Simulation summary

Formula  Symmetry  System  Method  Result
Ba3ZrSn2O9  P-3m1, #164  neutral missing tin atom, 45-atom host supercell  PBEsol  theoretical largest eigenvalue gap in the neighborhood of the Fermi level 3.394 eV; theoretical energy of the lowest unoccupied state relative to the highest occupied state 0.000 eV
Ge3Sc6Sb6As2Te19  Cm  close pair  rVV10  shortest As–As distance 3.966 angstrom